First-principles data

Q: What does WC give for LuAlTa2O8 (space group Cmmm, orthorhombic)?
A: The volume is 11.5 Å^3/atom.

Task: estimate the GGA-PBEsol result for Ti2V3Fe (space group R-3m, rhombohedral).
Answer: volume 13.7 Å^3/atom

Task: estimate the HSE result for LaCoP (space group I4_1md, tetragonal) (remark: doubtful: a missing or small moment may come from starting with too little spin, or none).
Answer: volume 18.5 Å^3/atom

Task: estimate the GGA-PBEsol result for CaLaIr2 (space group Fm-3m, cubic).
Answer: volume 20.5 Å^3/atom

Q: What does GGA-PBEsol give for LaAlIn2O6 (space group R-3, rhombohedral)?
A: The calculated VBM–CBM gap is 2.58 eV.

Q: What does r²SCAN+SOC give for Zr3Ti3Sn2P (space group P-62m)?
A: The heat of formation is -0.83 eV/atom.

Q: What does LDA (VWN) give for CaMgAsH (space group P4/nmm, tetragonal)?
A: The conduction-band effective mass is 0.37 m₀.

Q: What does GGA-PBEsol give for InAl3N3P (space group Amm2, orthorhombic)?
A: The volume is 13.7 Å^3/atom.

Task: estimate the GGA-PBEsol result for La2RhAu (space group R3m) (remark: without LO-TO splitting).
Answer: ω_max(Γ) 141 cm-1

Q: What does GGA-PBEsol give for ordered Ga0.5Al0.5AsSb2 (space group Cm, monoclinic)?
A: The volume is 24.5 Å^3/atom.

Task: estimate the PET-OMat-S (machine-learned potential) result for AgCuAl2 (space group I-4m2, tetragonal).
Answer: bulk modulus B0 88 GPa

Task: estimate the GGA-PBEsol result for Zn4Se3Te (space group P3m1).
Answer: lowest zone-centre optic mode frequency (negative when imaginary) 36.34 cm-1, average lattice thermal conductivity at room temperature 10.33 W/mK, lattice contribution to the thermal conductivity normal to the c axis at room temperature 11.11 W/mK, κL along the c axis at room temperature 8.768 W/mK and Tr(κL)/3 at room temperature with zero isotopic mass variance 10.76 W/mK

Q: What does HISS give for ordered Si0.4375Ge0.5625 (space group P3m1, trigonal) (uniaxial strain ∥ [0001]: +1.6%)?
A: The calculated VBM–CBM gap is 0.95 eV.

Q: What does PBEsol+SOC give for ordered MgMnS1.5Te0.5 (space group Pm, monoclinic)?
A: The net magnetic moment μ is 0.00 Bohr magnetons per atom.

Q: What does HISS give for Y4C2SbP (space group P-6m2, hexagonal) (at the lattice parameters of Sc4C2SbP)?
A: The density of states within about 0.2 eV of the Fermi energy is 0.226 states/eV per atom.

Q: What does AM05 give for YAsTe (space group P4/nmm, tetragonal)?
A: The heat of formation is -1.19 eV/atom.